DFT results

Compound & Symmetry & Case & Theory & Remark & Result \\
\hline
TiNbVW & F-43m & at 6 GPa & DFT (r2SCAN) & - & length of lattice vector a 6.272 angstrom; density ρ 10.11 g cm⁻³; mean nearest-neighbour distance 2.716 angstrom; shortest W–neighbor distance in the first coordination shell 2.716 angstrom; d$_{max}$ from W to its first coordination shell 2.716 angstrom; relative volume change -2.939 % \\
Ca$_{3}$AgGa$_{2}$ & P4/mmm & - & LAK & - & average volume per atom 26 A^3/atom \\
CaPdCuGe$_{2}$ & I$\bar{4}$m2 & - & DFT (r2SCAN) & - & e-ph resistivity at room temperature (I ∥ ab) 23.41 μΩ-cm; phonon resistivity ρ$_{ph}$ parallel to c at room temperature 14.23 μΩ-cm; electron-phonon coupling constant λ 0.539; mean free path l$_{e}$ of conduction electrons at room temperature 6.378 nm \\
Ta$_{2}$Nb$_{7}$ & C2/m & - & hybrid DFT (HSE06) & - & average volume per atom 18 A^3/atom \\
CsYCdBr$_{6}$ & P312 & - & DFT-PBEsol & - & heat of formation -1.7 eV/atom \\
Ta$_{3}$NbCr$_{2}$ & P4/mmm & same cell size and shape as Ta$_{3}$NbMo$_{2}$ & DFT (r2SCAN) & without LO-TO splitting & maximum zone-center phonon frequency (no LO-TO splitting) 247 1/cm \\
Mg2B & P-3m1 & - & DFT-PBEsol & - & length of lattice vector a 3.137 angstrom; unit cell dimension c 11.08 angstrom; density ρ 2.089 g cm⁻³; mean nearest-neighbour distance 2.462 angstrom \\
HfRuCuSi$_{2}$ & I$\bar{4}$m2 & - & r2SCAN+rVV10 & - & average volume per atom 14 A^3/atom \\
SnBiSe3 & R-3 & - & r2SCAN+rVV10 & doubtful: it includes the strain energy of another functional's geometry & heat of formation -0.4 eV/atom \\
TaNb2 & Cmcm & - & PET-MAD-S 1.6 (machine-learned potential) & - & average volume per atom 18 A^3/atom \\
Sc$_{2}$O$_{2}$ClI & P4mm & - & DFT-PBEsol & without LO-TO splitting & maximum zone-center phonon frequency (no LO-TO splitting) 581 1/cm \\
ZrPt$_{2}$Ga & P6$_{3}$/mmc & - & optB88-vdW & - & average volume per atom 18 A^3/atom \\